Calculations on thermal ALD of NiAl on Al/Ni-terminated NiAl(110) from Ni(iPr-amd)2, then AlH(CH3)2 (doses: 10 Pa for 2 s then 100 Pa for 10 s, with 5 s purges, iPr-amd: N,N'-diisopropylacetamidinate) with a mean-field microkinetic model on r2SCAN+rVV10//rev-vdW-DF2 (worse than guessing on published processes) (remark: this model missed its lab check; the precursor already loosens a ligand as it lands; the model has no sink for the precursor's carbon, so any that stays limits growth; saturation is unsure, as dense layers rebuild the surface; no growth of NiAl, with solid C favoured; that may be false, as this functional puts deposition too far uphill; the co-reactant alone keeps depositing its own metal) yield a net Al growth per cycle (300 °C) of 0.35 atoms/nm² and a net Ni growth per cycle (300 °C) of 0.00 atoms/nm².
Calculations on Ni2Al3 growth by thermal ALD from nickel N,N'-dimethylacetamidinate, Ni(Me-amd)2, and then Al(CH3)3 on aluminum-terminated Ni2Al3(10-11) (doses: 10 Pa for 2 s then 100 Pa for 10 s, with 5 s purges, Me-amd: N,N'-dimethylacetamidinate) with a mean-field microkinetic model on rev-vdW-DF2 (worse than guessing on published processes) (remark: this model missed its lab check; growth from the precursor alone may be false; the precursor already loosens a ligand as it lands; the model has no sink for the precursor's carbon, so any that stays limits growth; saturation is unsure, as dense layers rebuild the surface; no growth of Ni2Al3, with solid C favoured; that may be false, as this functional puts deposition too far uphill; not yet steady; a gap in growth may be false, as a full layer can jam in the model) yield a net Al growth per cycle (300 °C) of 0.060 atoms/nm² and a net Ni growth per cycle (300 °C) of 0.037 atoms/nm².
With a mean-field microkinetic model on r2SCAN+rVV10//rev-vdW-DF2 (worse than guessing on published processes), we obtain for thermal ALD of Al3Ti on its own Al-terminated (110) face with Ti(CH3CH(CH3)O)4 in the first half-cycle and AlH(CH3)2 in the second (doses: 10 Pa for 2 s then 100 Pa for 10 s, with 5 s purges) (remark: this model missed its lab check; the model has no sink for the precursor's carbon, so any that stays limits growth; saturation is unsure, as dense layers rebuild the surface; the cycles deposit an excess of the co-reactant's metal, with solid Al2O3 favoured; the co-reactant alone keeps depositing its own metal; not yet steady) a net Al growth per cycle (200 °C) of 39 atoms/nm² and a net Ti growth per cycle (200 °C) of 0.0094 atoms/nm².
With a mean-field microkinetic model on rev-vdW-DF2 (worse than guessing on published processes), we obtain for thermal ALD of CuAl2 on Al/Cu-terminated θ-CuAl2(101) from Cu(P(CH3)3)(acac), then AlCl3, then H2 (doses: 10 Pa for 2 s then 100 Pa for 10 s then 100 Pa for 10 s, with 5 s purges, acac: acetylacetonate) (remark: this model missed its lab check; growth from the precursor alone may be false; the precursor already loosens a ligand as it lands; the model has no sink for the precursor's carbon, so any that stays limits growth; saturation is unsure, as dense layers rebuild the surface; no growth of CuAl2; that may be false, as this functional puts deposition too far uphill) a net Al growth per cycle (400 °C) of 0.00 atoms/nm² and a net Cu growth per cycle (400 °C) of 0.00 atoms/nm².
With a mean-field microkinetic model on rev-vdW-DF2 (worse than guessing on published processes), we obtain for thermal ALD of CuAl on Al/Cu-terminated η2-CuAl(001) (axes b < c < a) from [CuI]3, then Al(CH3)3 (doses: 10 Pa for 2 s then 100 Pa for 10 s, with 5 s purges) (remark: this model missed its lab check; growth may be false or begin too cold, as the functionals may put it too far downhill; growth from the precursor alone may be false; saturation is unsure, as dense layers rebuild the surface; by-products leave only because the model's crowding weakens their binding; unlimited, CVD-like growth from an endless supply of gas, off the film's composition, with solid C favoured; growth may be false, as a reactant would probably just condense) a net Al growth per cycle (100 °C) of 0.00 atoms/nm² and a net Cu growth per cycle (100 °C) of 0.44 atoms/nm².
With a mean-field microkinetic model on rev-vdW-DF2 (worse than guessing on published processes), we obtain for thermal ALD of ZrAl3 on Al-terminated D023-ZrAl3(110) from ZrF4, then AlH3(N(CH3)3) (doses: 10 Pa for 2 s then 100 Pa for 10 s, with 5 s purges) (remark: this model missed its lab check; some by-products' volatility is assumed; the cycles deposit an excess of the co-reactant's metal, off the film's composition; the amount may depend on the film's assumed reach; the co-reactant alone keeps depositing its own metal; the outcome rests on a by-product's vapour pressure, which is very unsure) a net Al growth per cycle (400 °C) of 1.1e+07 atoms/nm² and a net Zr growth per cycle (400 °C) of 4.2 atoms/nm².